Relaxed structures from a DFT study of O on Sb's site at the Ga core of the 30° Shockley partial in GaSb (F-43m)

They can include metastable forms and reference structures, such as a clean host or a free molecule. Learned potentials proposed many of the starting structures, and made any amorphous part.

The defect in the perfect supercell (Ga288OSb287, charge +1), relaxed in r2SCAN:
576
Lattice="22.5373 -21.2484 0 22.5373 21.2484 0 0 0 17.3492" pbc="T T T"
Sb 22.54 -18.59 -0.002
Sb 17.526 -15.051 0
Ga 20.03 -14.165 -0.001
Sb 12.519 -11.512 -0.001
Sb 20.026 -11.509 -0.001
Ga 15.022 -10.624 -0.001
Sb 15.024 -7.968 -0.001
Sb 22.532 -7.969 0.001
Ga 10.019 -7.082 -0.001
Ga 17.527 -7.08 -0.002
Ga 25.035 -7.083 0.001
Sb 25.036 -4.429 0.003
Sb 32.559 -4.373 0.003
Sb 40.082 -4.416 0.011
Ga 5.017 -3.538 -0.001
Ga 20.031 -3.539 -0.001
Ga 27.537 -3.541 0.005
Ga 35.082 -3.528 0.047
Sb 27.542 -0.888 0.004
Sb 35.059 -0.877 0.006
Sb 42.578 -0.88 0.003
Ga 0.009 0.004 -0.001
Ga 22.535 0 0.001
Ga 30.049 -0.017 0.002
Ga 37.567 0.004 0.008
Sb 30.052 2.641 0.002
Sb 37.562 2.657 0.002
Ga 25.04 3.538 0.001
Ga 32.552 3.536 0.003
Ga 40.067 3.542 0.001
Sb 25.042 6.194 -0.001
Sb 32.553 6.192 0.001
Ga 27.547 7.075 0.001
Ga 35.056 7.08 0
Sb 27.548 9.732 -0.001
Ga 30.051 10.621 0
Sb 15.041 13.259 0.047
Sb 22.545 13.279 0.001
Sb 30.053 13.278 -0.001
Ga 25.051 14.165 0
Sb 25.05 16.822 0.001
Ga 20.055 17.715 0.003
Ga 32.344 -6.955 0.342
Ga 13.755 3.596 2.133
Sb 13.738 6.271 2.101
Sb 16.262 9.744 2.147
Ga 11.27 10.598 2.114
Ga 21.289 -17.704 2.168
Sb 21.284 -15.049 2.167
Sb 28.794 -15.049 2.162
Ga 16.275 -14.165 2.169
Ga 23.789 -14.166 2.165
Sb 16.274 -11.509 2.168
Sb 23.783 -11.51 2.166
Sb 31.296 -11.507 2.164
Ga 11.268 -10.625 2.168
Ga 18.777 -10.622 2.168
Ga 26.287 -10.629 2.166
Sb 11.27 -7.969 2.168
Sb 18.779 -7.965 2.168
Sb 26.282 -7.973 2.172
Sb 33.835 -7.989 2.225
Ga 13.774 -7.081 2.167
Ga 21.282 -7.081 2.17
Ga 28.78 -7.074 2.201
Ga 36.322 -7.042 2.193
Sb 6.265 -4.426 2.167
Sb 13.773 -4.424 2.166
Sb 21.283 -4.426 2.169
Sb 28.788 -4.423 2.179
Sb 36.328 -4.403 2.204
Ga 8.769 -3.537 2.166
Ga 16.276 -3.535 2.166
Ga 23.786 -3.541 2.173
Ga 31.286 -3.537 2.217
Ga 38.838 -3.525 2.183
Sb 1.257 -0.884 2.169
Sb 8.767 -0.879 2.164
Sb 16.275 -0.878 2.161
Sb 23.787 -0.886 2.171
Sb 31.303 -0.883 2.18
Sb 38.822 -0.875 2.176
Ga 3.762 0.002 2.167
Ga 11.27 0.011 2.161
Ga 18.78 0.003 2.165
Ga 26.291 -0.002 2.175
Ga 33.808 0.002 2.181
Ga 41.328 0.007 2.172
Sb 3.758 2.658 2.165
Sb 11.266 2.671 2.156
Sb 18.779 2.659 2.162
Sb 26.293 2.652 2.171
Sb 33.806 2.656 2.173
Sb 41.321 2.661 2.17
Ga 6.261 3.543 2.163
Ga 21.285 3.54 2.166
Ga 28.799 3.53 2.172
Ga 36.311 3.542 2.172
Sb 21.285 6.196 2.164
Sb 28.8 6.187 2.17
Sb 36.309 6.197 2.17
Ga 8.76 7.084 2.158
Ga 16.263 7.088 2.152
Ga 23.791 7.079 2.168
Ga 31.302 7.078 2.17
Sb 23.792 9.735 2.166
Sb 31.302 9.735 2.168
Ga 18.772 10.623 2.153
Ga 26.298 10.617 2.169
Sb 18.785 13.279 2.173
Sb 26.299 13.275 2.169
Ga 21.294 14.169 2.166
Ga 28.802 14.165 2.168
Sb 21.295 16.823 2.173
Ga 23.8 17.709 2.169
Sb 22.539 -18.591 4.336
Ga 25.043 -17.707 4.334
Sb 25.039 -15.051 4.334
Sb 17.528 -15.049 4.337
Ga 20.032 -14.164 4.336
Ga 27.543 -14.169 4.333
Sb 12.519 -11.51 4.337
Sb 20.029 -11.508 4.336
Sb 27.539 -11.512 4.333
Ga 15.022 -10.622 4.336
Ga 22.534 -10.624 4.336
Ga 30.042 -10.631 4.336
Sb 15.026 -7.966 4.337
Sb 22.536 -7.968 4.338
Ga 10.018 -7.082 4.336
Ga 17.529 -7.077 4.338
Ga 25.039 -7.081 4.348
Sb 10.018 -4.425 4.334
Sb 17.528 -4.42 4.337
Sb 25.038 -4.427 4.343
Sb 40.077 -4.423 4.347
Ga 5.014 -3.541 4.336
Ga 12.521 -3.536 4.333
Ga 20.033 -3.539 4.339
Sb 5.011 -0.886 4.335
Sb 12.519 -0.878 4.33
Sb 20.032 -0.883 4.336
Sb 27.544 -0.887 4.345
Sb 35.061 -0.877 4.35
Sb 42.576 -0.883 4.34
Ga 0.006 0.002 4.337
Ga 7.514 0.001 4.333
Ga 15.017 0.022 4.32
Ga 22.537 -0.001 4.341
Ga 37.567 0.006 4.346
Sb 30.052 2.647 4.344
Sb 7.512 2.657 4.332
Sb 15.011 2.685 4.305
Sb 22.537 2.655 4.337
Sb 37.564 2.66 4.341
Ga 10.014 3.544 4.328
Ga 17.522 3.547 4.326
Ga 25.042 3.536 4.341
Ga 32.554 3.538 4.344
Ga 40.068 3.545 4.339
Sb 10.013 6.2 4.325
Sb 17.521 6.202 4.32
Sb 25.042 6.192 4.338
Sb 32.553 6.193 4.34
Ga 12.516 7.087 4.311
Ga 20.027 7.083 4.327
Ga 27.549 7.068 4.342
Ga 35.057 7.082 4.339
Sb 12.516 9.742 4.298
Sb 20.028 9.739 4.324
Sb 27.549 9.727 4.339
Ga 15.021 10.62 4.322
Ga 22.535 10.621 4.331
Ga 30.051 10.62 4.338
Sb 15.029 13.277 4.343
Sb 22.539 13.278 4.336
Sb 30.052 13.277 4.337
Ga 17.533 14.171 4.34
Ga 25.046 14.164 4.335
Sb 25.047 16.82 4.338
Ga 20.045 17.711 4.341
Sb 30.043 -7.974 4.353
Ga 32.535 -7.069 4.392
Sb 32.556 -4.421 4.372
Ga 27.539 -3.54 4.356
Ga 35.057 -3.527 4.368
Ga 30.047 -0.008 4.357
Ga 21.287 -17.706 6.505
Sb 21.283 -15.05 6.504
Sb 28.794 -15.053 6.5
Ga 16.276 -14.164 6.506
Ga 23.787 -14.166 6.503
Sb 16.273 -11.508 6.504
Sb 23.785 -11.511 6.504
Sb 31.296 -11.514 6.5
Ga 11.267 -10.626 6.506
Ga 18.776 -10.621 6.503
Ga 26.289 -10.628 6.504
Sb 11.269 -7.969 6.505
Sb 18.784 -7.964 6.507
Sb 26.292 -7.972 6.514
Sb 33.809 -7.976 6.543
Ga 13.772 -7.079 6.504
Ga 21.29 -7.08 6.511
Ga 28.792 -7.083 6.525
Ga 36.309 -7.08 6.508
Sb 6.263 -4.429 6.505
Sb 13.772 -4.422 6.502
Sb 21.287 -4.425 6.509
Sb 28.796 -4.43 6.521
Sb 36.316 -4.426 6.521
Ga 8.767 -3.541 6.503
Ga 16.272 -3.526 6.501
Ga 23.792 -3.543 6.517
Ga 31.296 -3.544 6.546
Ga 38.819 -3.536 6.512
Sb 1.256 -0.886 6.506
Sb 8.765 -0.886 6.502
Sb 16.268 -0.866 6.495
Sb 23.791 -0.888 6.511
Sb 31.305 -0.892 6.527
Sb 38.819 -0.882 6.512
Ga 3.76 0 6.504
Ga 11.268 0.003 6.5
Ga 18.776 0.005 6.502
Ga 26.296 -0.006 6.519
Ga 33.806 0.002 6.52
Ga 41.323 0.003 6.508
Sb 26.295 2.649 6.512
Sb 3.756 2.655 6.503
Sb 11.266 2.659 6.497
Sb 18.774 2.661 6.497
Sb 33.806 2.655 6.513
Sb 41.32 2.658 6.507
Ga 6.26 3.54 6.501
Ga 13.771 3.542 6.489
Ga 21.28 3.542 6.502
Ga 28.804 3.517 6.524
Ga 36.31 3.542 6.51
Sb 13.771 6.195 6.479
Sb 21.28 6.198 6.499
Sb 28.802 6.178 6.513
Sb 36.309 6.197 6.507
Ga 8.761 7.078 6.495
Ga 16.274 7.081 6.492
Ga 23.786 7.08 6.504
Ga 31.302 7.076 6.51
Sb 16.278 9.738 6.489
Sb 23.787 9.736 6.501
Sb 31.301 9.733 6.507
Ga 11.26 10.619 6.468
Ga 18.782 10.622 6.496
Ga 26.294 10.618 6.504
Sb 18.786 13.278 6.504
Sb 26.295 13.275 6.505
Ga 21.29 14.167 6.504
Ga 28.799 14.163 6.505
Sb 21.292 16.822 6.508
Ga 23.797 17.707 6.506
Ga 12.519 7.068 8.648
Sb 12.525 9.718 8.617
Sb 22.537 -18.593 8.673
Ga 25.041 -17.709 8.672
Sb 17.527 -15.051 8.674
Sb 25.038 -15.053 8.67
Ga 20.03 -14.165 8.673
Ga 27.541 -14.17 8.669
Sb 12.519 -11.513 8.675
Sb 20.026 -11.509 8.671
Sb 27.541 -11.514 8.669
Ga 15.022 -10.623 8.674
Ga 22.528 -10.624 8.669
Ga 30.047 -10.636 8.675
Sb 15.024 -7.967 8.672
Sb 22.545 -7.968 8.68
Sb 30.05 -7.98 8.686
Ga 10.017 -7.082 8.673
Ga 17.526 -7.076 8.672
Ga 25.053 -7.086 8.692
Ga 32.549 -7.093 8.726
Sb 10.018 -4.426 8.673
Sb 17.524 -4.418 8.67
Sb 25.047 -4.431 8.686
Sb 32.56 -4.444 8.708
Sb 40.072 -4.427 8.677
Ga 5.013 -3.543 8.673
Ga 12.521 -3.537 8.672
Ga 20.03 -3.538 8.674
Ga 27.554 -3.55 8.697
Ga 35.057 -3.543 8.686
Sb 5.01 -0.887 8.672
Sb 12.519 -0.88 8.67
Sb 20.029 -0.882 8.671
Sb 27.55 -0.896 8.689
Sb 35.06 -0.889 8.684
Sb 42.574 -0.885 8.676
Ga 0.004 0 8.674
Ga 7.514 -0.001 8.671
Ga 15.02 0.013 8.671
Ga 22.533 0.001 8.676
Ga 30.066 -0.048 8.72
Ga 37.562 0.001 8.678
Sb 30.058 2.619 8.697
Sb 7.511 2.654 8.669
Sb 15.017 2.671 8.669
Sb 22.533 2.656 8.672
Sb 37.562 2.655 8.678
Ga 10.013 3.541 8.666
Ga 17.524 3.544 8.668
Ga 25.039 3.538 8.677
Ga 32.552 3.533 8.684
Ga 40.066 3.542 8.675
Sb 10.012 6.196 8.664
Sb 17.525 6.199 8.664
Sb 25.04 6.194 8.673
Sb 32.553 6.19 8.679
Ga 20.03 7.082 8.669
Ga 27.546 7.074 8.676
Ga 35.056 7.079 8.677
Sb 20.033 9.738 8.666
Sb 27.546 9.732 8.673
Ga 15.021 10.617 8.655
Ga 22.539 10.621 8.671
Ga 30.049 10.621 8.674
Sb 15.031 13.273 8.666
Sb 22.54 13.277 8.672
Sb 30.051 13.277 8.674
Ga 17.532 14.168 8.67
Ga 25.046 14.163 8.674
Sb 25.047 16.819 8.674
Ga 20.04 17.709 8.676
Ga 21.285 -17.708 10.842
Sb 21.281 -15.053 10.841
Sb 28.794 -15.054 10.835
Ga 16.273 -14.168 10.843
Ga 23.785 -14.169 10.839
Sb 16.272 -11.511 10.842
Sb 23.775 -11.513 10.836
Sb 31.301 -11.509 10.841
Ga 11.267 -10.625 10.843
Ga 18.775 -10.623 10.84
Ga 26.275 -10.629 10.83
Sb 11.269 -7.969 10.842
Sb 18.777 -7.965 10.841
Ga 13.772 -7.08 10.841
Ga 21.282 -7.082 10.842
Ga 36.289 -7.079 10.809
Sb 6.264 -4.427 10.842
Sb 13.772 -4.424 10.841
Sb 21.282 -4.426 10.843
Ga 8.768 -3.539 10.842
Ga 16.274 -3.534 10.841
Ga 23.786 -3.542 10.847
Ga 38.819 -3.538 10.841
Sb 1.256 -0.886 10.842
Sb 8.766 -0.882 10.84
Sb 16.273 -0.876 10.839
Sb 23.786 -0.886 10.845
Sb 38.817 -0.886 10.845
Ga 3.76 0 10.841
Ga 11.269 0.006 10.839
Ga 18.778 0.003 10.84
Ga 41.322 0.001 10.844
Sb 3.756 2.655 10.84
Sb 11.267 2.663 10.837
Sb 18.777 2.659 10.837
Sb 26.292 2.651 10.846
Sb 41.318 2.655 10.843
Ga 6.26 3.54 10.837
Ga 21.282 3.541 10.841
Ga 28.798 3.531 10.849
Ga 36.306 3.534 10.847
Ga 13.765 3.564 10.84
Sb 13.759 6.226 10.84
Sb 21.284 6.197 10.838
Sb 28.798 6.188 10.845
Sb 36.307 6.191 10.845
Ga 8.758 7.087 10.83
Ga 16.272 7.08 10.833
Ga 23.789 7.08 10.841
Ga 31.3 7.078 10.845
Sb 16.279 9.736 10.824
Sb 23.791 9.736 10.84
Sb 31.301 9.735 10.843
Ga 11.287 10.597 10.776
Ga 18.783 10.62 10.836
Ga 26.296 10.619 10.842
Sb 18.788 13.277 10.834
Sb 26.297 13.276 10.842
Ga 21.294 14.168 10.843
Ga 28.801 14.165 10.842
Sb 21.292 16.822 10.843
Ga 23.798 17.707 10.843
Sb 26.315 -7.976 10.86
Sb 33.813 -8.011 10.89
Ga 28.832 -7.096 10.873
Sb 28.812 -4.446 10.867
Sb 36.316 -4.43 10.85
Ga 31.35 -3.664 10.945
Sb 31.325 -0.974 10.891
Ga 26.29 -0.004 10.851
Ga 33.8 -0.015 10.854
Sb 33.803 2.642 10.85
Sb 15.043 13.247 12.947
Sb 22.536 -18.596 13.011
Ga 25.039 -17.713 13.009
Sb 17.524 -15.056 13.011
Sb 25.031 -15.06 13.008
Ga 20.028 -14.168 13.009
Ga 27.533 -14.182 13.003
Sb 12.519 -11.512 13.011
Sb 20.026 -11.511 13.009
Sb 27.504 -11.534 12.994
Ga 29.989 -10.652 12.999
Ga 15.022 -10.624 13.01
Ga 22.529 -10.626 13.008
Sb 15.024 -7.968 13.01
Sb 22.533 -7.971 13.01
Sb 30.087 -8.011 13.045
Ga 10.018 -7.082 13.011
Ga 17.526 -7.079 13.01
Ga 25.036 -7.086 13.01
Sb 10.018 -4.425 13.01
Sb 17.526 -4.422 13.01
Sb 25.038 -4.431 13.016
Sb 40.077 -4.422 13.009
Ga 35.017 -3.565 12.998
Ga 5.015 -3.539 13.011
Ga 12.521 -3.537 13.009
Ga 20.03 -3.539 13.011
Ga 27.541 -3.547 13.018
Sb 5.013 -0.883 13.01
Sb 12.52 -0.88 13.008
Sb 20.03 -0.883 13.009
Sb 27.545 -0.892 13.018
Sb 35.051 -0.907 13.019
Sb 42.575 -0.884 13.012
Ga 0.006 -0.001 13.012
Ga 7.516 0.005 13.009
Ga 15.021 0.012 13.008
Ga 22.534 0 13.012
Ga 30.053 -0.017 13.017
Ga 37.556 -0.013 13.012
Sb 30.052 2.64 13.016
Sb 37.558 2.645 13.014
Sb 7.514 2.662 13.007
Sb 15.019 2.672 13.006
Sb 22.535 2.656 13.01
Ga 10.016 3.55 13.005
Ga 17.526 3.545 13.006
Ga 25.04 3.538 13.013
Ga 32.552 3.535 13.015
Ga 40.062 3.536 13.011
Sb 10.012 6.209 13
Sb 17.527 6.201 13.002
Sb 25.041 6.194 13.011
Sb 32.553 6.191 13.014
Ga 12.501 7.125 13.013
Ga 20.033 7.081 13.007
Ga 27.547 7.076 13.013
Ga 35.056 7.08 13.012
Sb 20.035 9.738 13.005
Sb 27.547 9.732 13.011
Sb 12.492 9.796 12.989
Ga 15.018 10.585 12.997
Ga 22.541 10.622 13.009
Ga 30.05 10.622 13.012
Sb 22.544 13.278 13.01
Sb 30.052 13.278 13.011
Ga 17.561 14.176 13.011
Ga 25.049 14.165 13.011
Sb 25.049 16.821 13.011
Ga 20.049 17.711 13.014
Sb 32.612 -4.675 13.119
Ga 32.711 -7.467 13.286
O 33.526 -8.37 14.68
Ga 33.678 -10.196 14.948
Sb 31.306 -11.452 15.146
Ga 28.776 -7.08 15.148
Ga 31.302 -3.568 15.144
Ga 21.285 -17.709 15.179
Sb 21.28 -15.053 15.178
Sb 28.811 -15.025 15.171
Ga 16.274 -14.167 15.18
Ga 23.784 -14.169 15.176
Sb 16.273 -11.511 15.179
Sb 23.777 -11.513 15.178
Ga 11.268 -10.626 15.18
Ga 18.776 -10.624 15.178
Ga 26.281 -10.633 15.171
Sb 11.269 -7.969 15.179
Sb 18.778 -7.967 15.179
Sb 26.281 -7.977 15.181
Ga 13.772 -7.081 15.179
Ga 21.282 -7.082 15.179
Ga 36.685 -6.959 15.166
Sb 6.265 -4.426 15.179
Sb 13.772 -4.424 15.178
Sb 21.282 -4.427 15.18
Sb 28.793 -4.431 15.189
Sb 36.301 -4.374 15.187
Ga 8.768 -3.538 15.179
Ga 16.274 -3.534 15.178
Ga 23.785 -3.542 15.182
Ga 38.852 -3.533 15.187
Sb 1.262 -0.88 15.18
Sb 8.767 -0.881 15.177
Sb 16.273 -0.876 15.176
Sb 23.787 -0.887 15.181
Sb 31.306 -0.909 15.182
Sb 38.816 -0.879 15.185
Ga 3.767 0.009 15.179
Ga 11.269 0.007 15.176
Ga 18.779 0.003 15.178
Ga 26.29 -0.003 15.183
Ga 33.802 -0.006 15.181
Ga 41.327 0 15.182
Sb 33.805 2.649 15.184
Sb 3.765 2.666 15.177
Sb 11.267 2.665 15.172
Sb 18.779 2.659 15.175
Sb 26.293 2.652 15.182
Sb 41.317 2.655 15.181
Ga 21.284 3.541 15.178
Ga 28.798 3.53 15.183
Ga 36.309 3.538 15.182
Ga 6.27 3.562 15.175
Ga 13.765 3.563 15.174
Sb 13.762 6.228 15.166
Sb 21.285 6.197 15.176
Sb 28.799 6.187 15.181
Sb 36.308 6.194 15.181
Ga 8.783 7.125 15.165
Ga 16.274 7.085 15.169
Ga 23.79 7.08 15.179
Ga 31.301 7.078 15.181
Sb 16.279 9.742 15.171
Sb 23.791 9.736 15.178
Sb 31.302 9.735 15.18
Ga 18.787 10.62 15.174
Ga 26.297 10.62 15.18
Sb 18.794 13.278 15.179
Sb 26.298 13.277 15.18
Ga 21.302 14.171 15.18
Ga 28.802 14.165 15.18
Sb 21.297 16.825 15.182
Ga 23.804 17.712 15.181
Sb 12.423 9.932 17.17
Ga 25.044 -17.706 17.345
Sb 25.039 -15.051 17.344
Ga 27.543 -14.169 17.341
Sb 27.531 -11.513 17.342
Ga 30.043 -10.665 17.336
Ga 22.529 -10.625 17.347
Sb 29.982 -8.003 17.337
Sb 10.019 -4.425 17.347
Sb 17.527 -4.423 17.347
Ga 12.522 -3.537 17.346
Sb 5.015 -0.88 17.347
Sb 12.521 -0.88 17.344
Sb 20.031 -0.884 17.347
Ga 7.518 0.01 17.344
Ga 15.021 0.012 17.344
Sb 7.517 2.67 17.342
Sb 15.02 2.672 17.338
Sb 22.536 2.655 17.347
Ga 17.527 3.546 17.342
Ga 10.02 3.562 17.337
Sb 10.016 6.226 17.331
Sb 17.526 6.202 17.339
Ga 20.032 7.08 17.344
Ga 12.479 7.223 17.27
Sb 20.036 9.737 17.343
Ga 14.985 10.597 17.325
Ga 22.542 10.622 17.347
Ga 17.563 14.184 17.346
